Computed values

1. AlMe3 adsorbed on hydroxylated anatase TiO2(001), with 4.7 terminal OH per nm², coverage 0.78 per nm², reacted: split into AlCH3 (on O) and C2H6 (unbound), 2 Al-C bonds opened and 1 C-C bond formed: HSE06-D3//r²SCAN+rVV10 (remark: not checked against measurements; electrons probably enter the slab's conduction band, so it's sensitive to the cell and method; the real surface's reconstruction is left out; counts from the monomer, though the vapour can be largely dimers; other products may be lower) adsorption energy with surface reaction, referenced to the gas-phase molecule (exothermic negative) -2.04 eV
2. amorphous 3:1:1 indium-gallium-zinc oxide, In atom (bonded to 5 O and 1 H; to 6 O without the defect; 1.98 Å from the defect) at an O vacancy holding one H (charge +1; as H on metal; the missing O was bonded to 3 In; nearest metals In at 2.0 Å, In at 2.1 Å, In at 2.2 Å, In at 3.2 Å and Ga at 3.6 Å): r²SCAN (remark: such values missed their lab check, which had only other elements; a learned potential made the glass) ¹¹⁵In NQCC (C_Q) 163 MHz, asymmetry parameter η of the electric field gradient tensor 0.62
3. wurtzite ZnO with 50% Mg on the cation sublattice, (0001) film, biaxial strain ε = -3%, one quasi-random cation arrangement in a Zn₂₄Mg₂₄O₄₈ cell: r²SCAN+rVV10 (remark: not checked against measurements) static dielectric tensor component ε11 = ε22 at constant strain (3 ∥ c) 6.45, static relative permittivity εr along c at constant strain 7.05
4. adsorbed layer of Si atoms on Ru(10-15), surface cell area 1.35 nm²: rev-vdW-DF2 Φ at 7.4 adsorbates per nm² 4.97 eV, Δq_Bader per adsorbate (mean, negative for electron gain) at 7.4 nm⁻² 0.30 e, Φ at 8.9 adsorbates per nm² 4.94 eV, Δq_Bader per adsorbate (mean, negative for electron gain) at 8.9 nm⁻² 0.30 e, Φ at 11.8 adsorbates per nm² 4.99 eV, Δq_Bader per adsorbate (mean, negative for electron gain) at 11.8 nm⁻² 0.27 e
5. wurtzite Al₀.₇₅Sc₀.₂₅N with 8.33% Mg and 8.33% Hf on the cation sublattice, cell and ions relaxed to zero stress, one Al₂₈Sc₁₂Hf₄Mg₄N₄₈ SQS cell, single ferroelectric domain: HSE06 (remark: not checked against measurements) 33 component of the piezoelectric stress tensor e 2.75 C m⁻², 31 component of the piezoelectric stress tensor e -0.74 C m⁻², 15 component of the piezoelectric stress tensor e -0.24 C m⁻², clamped-film piezoelectric coefficient e31,f -2.69 C m⁻²
6. amorphous SiO₂ bearing 4.1 fluorine atoms per square nanometer, reaction F* + aniline → NHPh* + HF, 10 Pa gas pressure, 1.45 nm² cell: transition-state theory on rev-vdW-DF2//r²SCAN+rVV10 (remark: this method missed its lab check on sticking probabilities; one patch of a glass that a learned potential made; the slab has a lower form) log10 of the site-normalized net reaction rate in s⁻¹ at 150 °C, with competing channels neglected -9.9, log10 of the site-normalized net reaction rate in s⁻¹ at 250 °C, with competing channels neglected -8.3, log10 of the site-normalized net reaction rate in s⁻¹ at 350 °C, with competing channels neglected -7.1, log10 of the site-normalized net reaction rate in s⁻¹ at 450 °C, with competing channels neglected -6.2
7. TiSi2 in Fddd, free-standing 0.58 nm diameter [100] nanowire, with a the shortest axis and c the longest, 9 atoms per repeat, as Ti3Si6: RPBE on rescaled r²SCAN geometries (remark: partly reconstructed from the ideal cut) largest atomic moment, m_max 0.65 Bohr magnetons, min. on-site moment μ_min (negative if antiparallel to μ_max) -0.02 Bohr magnetons, summed site magnetic moments Σm_i per 9-atom cell 1.45 Bohr magnetons
8. Br-covered Si(100) at 13.5 Br atoms/nm², starting from the clean p(2×2) buckled-dimer surface, 1.18 nm² surface cell: rev-vdW-DF2//r²SCAN+rVV10 (remark: a rebuilt layer, which a real surface needn't reach; r2SCAN+rVV10 missed its lab check on level shifts) ΔE_vac vs. the unmodified surface (referenced to the potential deep in the slab) 0.57 eV
9. the gas-phase dissociative electron attachment e⁻ + W(CO)5(NH3) → W(CO)4(NH3)⁻ + CO: ωB97M-V//ωB97X-D3(BJ) (remark: not checked against measurements) thermochemical threshold at 0 K 0.54 eV
10. near-interface Si dangling bond with two Si and one Ge back-bonds at SiO₂ on Si-strained Si₀.₅Ge₀.₅(001), 0.8 Å into the Si0.5Ge0.5 from interface 2, total charge 0, reaction: Si• + H2O → Si-OH + H: RPBE + transition-state theory with a kT/h prefactor (remark: one path at one site in one model; the released atom ends up bonded, not free; not checked against measurements) log10(k_forward [s⁻¹]), ZPE included, at 125 °C 2.6, log10(k_forward [s⁻¹]), ZPE included, at 400 °C 7.1, log10 of the ZPE-corrected reverse rate constant in s⁻¹ at 125 °C -5.9, log10 of the ZPE-corrected reverse rate constant in s⁻¹ at 400 °C 2.0
11. dissociative electron capture by gaseous AsO(OH) to give As(OH)⁻ and atomic oxygen: ωB97M-V//ωB97X-D3(BJ) (remark: not checked against measurements) thermochemical threshold at 0 K 4.76 eV
12. polar orthorhombic (Pca21) ZrO2 with Se on 1.56% of the anion sites, fully relaxed Zr₃₂O₆₃Se supercell, single-domain, x_1 along the long axis and x_3 along P, with P referenced to fluorite: PBEsol (remark: not checked against measurements) stiffness tensor element c44 76 GPa, stiffness tensor element c55 82 GPa, stiffness tensor element c66 115 GPa